Simulation summary

compound, space group, system, functional, remark, result
Ga3Al3N4Sb2, "P3m1, No. 156", P = 4 GPa, DFT (LDA), "doubtful: the average over energy may be far from the value at the Fermi level itself, and can even change the other way", electronic density of states near the Fermi level (within about 0.4 eV) 0.221 states/eV per atom
TaTiO4, "Pmmm, No. 47", -, DFT (r2SCAN), -, electronic density of states near the Fermi level (within about 0.4 eV) 0.410 states/eV per atom; spin polarization near the Fermi level 46.89 %; largest atomic spin magnetic moment 0.524 μ_B
Mn2CoNi, "Pmmm, No. 47", "biaxial ε∥ = -1.5%, (001) plane", DFT (PBEsol), -, electronic density of states near the Fermi level (within about 0.4 eV) 1.254 states/eV per atom; largest atomic spin magnetic moment 2.045 μ_B; half-trace of the in-plane stress tensor (compression negative) -7.399 GPa
Ga2PI, P3m1, -, rev-vdW-DF2, doubtful, electronic density of states near the Fermi level (within about 0.4 eV) 0.032 states/eV per atom
ZrCo6Ge3Si3, "P-6m2, No. 187", "+2% biaxial strain parallel to (0001), zero out-of-plane strain", DFT (PBEsol), "doubtful: the average over energy may be far from the value at the Fermi level itself, and can even change the other way", electronic density of states near the Fermi level (within about 0.4 eV) 0.713 states/eV per atom
Nb5O12, C2, -, optB88-vdW, "doubtful: the average over energy may be far from the value at the Fermi level itself, and can even change the other way", electronic density of states near the Fermi level (within about 0.4 eV) 0.264 states/eV per atom
HfW2NbO8, P2/m, -, DFT (PBEsol), -, electronic density of states near the Fermi level (within about 0.4 eV) 0.447 states/eV per atom
MoReTe4, "C2/m, No. 12", +1.2% uniaxial deformation along [010], rev-vdW-DF2, -, electronic density of states near the Fermi level (within about 0.4 eV) 0.408 states/eV per atom; longitudinal stress in uniaxial tension (+) or compression (−) 0.920 GPa